Calculated properties

[r2SCAN on HSE06 geometries] 4H-SiC, beryllium–aluminum complex (BeSi–AlSi), 4H polytype, charge 0, spin 1/2, on the hexagonal site of Si and the quasi-cubic site of Si, about Cs symmetry, nucleus: C with 1 Be at 1.74 Å, 2 Si at 1.85 Å and 1 Al at 2.08 Å, 3.05 Å from the atom with the most spin (remark: the ground state is unsure; may be spin-contaminated; rough, as it's sensitive to the k-mesh; in a test radical the isotropic part was over 25% off the all-electron value): A_iso(¹³C) = 15.0 MHz, ¹³C anisotropic hyperfine parameter b (A∥ = a + 2b) = -8.20 MHz